Calculated properties

We ran PBE on B4 ZnO and found that its bulk modulus is 128 GPa. Measurements on ZnO (P63mc) find a bulk modulus of 139.4 GPa (zincite, polycrystal, 298 K, adiabatic, 99% dense, ultrasonic interferometry).

When SrCaZr₂O₆ (space group Fm3̄m) is calculated with MACE-MPA-0 (machine-learned potential), the bulk modulus is 159 GPa.

We ran GFN1-xTB (tight binding) on ordered Hf₀.₂Ti₀.₈N (space group R3̄m) and found that its bulk modulus is 224 GPa.

When zinc-blende GaAs (space group F4̄3m) is calculated with r2SCAN, the bulk modulus is 73 GPa. Measurements on it find a bulk modulus of 78 GPa (single crystal, undoped, ultrasound).

When Pt₃Ag (space group Pm3̄m) is calculated with LDA, the bulk modulus is 260 GPa.

We ran SevenNet-l3i5 (machine-learned potential) on Rh₃Co₃Al₂ (space group P6̄m2) and found that its bulk modulus is 187 GPa.

When Co₃Pd (space group Imm2) is calculated with MEAM (force field), the bulk modulus is 275 GPa.

We ran GFN1-xTB (tight binding) on TiMoS₄ (space group P2/m) (remark: doubtful: it relaxed to a cell whose proportions differ from the given one's by over 8%) and found that its bulk modulus is 41 GPa.

We ran optB88-vdW on cubic AlSb and found that its bulk modulus is 48 GPa. In the lab, AlSb (F-43m) shows a bulk modulus of 58.17 GPa.

We ran PBE on TaSiC₂ (space group P3m1) and found that its bulk modulus is 203 GPa.

We ran PET-OMat-S (machine-learned potential) on RuNiAl₂ (space group P4/mmm) and found that its bulk modulus is 170 GPa.

We ran PET-OMat-S (machine-learned potential) on YNi₄Al₈ (space group I4/mmm) and found that its bulk modulus is 118 GPa.

When AuZnAl (space group F-43m) is calculated with PBE, the bulk modulus is 92 GPa.

We ran PBE on Al₃PAs₂ (space group P3m1) and found that its bulk modulus is 72 GPa.

When In₆N₅P (space group P3m1) is calculated with GFN1-xTB (tight binding), the bulk modulus is 71 GPa.

When ReMo₃S₈ (space group P6̄m2) is calculated with GFN1-xTB (tight binding) (remark: doubtful: it relaxed to a cell whose proportions differ from the given one's by over 8%), the bulk modulus is 54 GPa.